DFT (r2SCAN) run on Sn at the Σ7 (321)[-111] symmetric tilt grain boundary in fcc Ir, substituting for Ir 3.5 Å from the boundary plane, one solute atom per 0.83 nm² (remark: this method missed its lab check) finished: segregation energy ΔE_seg from a bulk Ir substitutional site (negative if bound) = -0.17 eV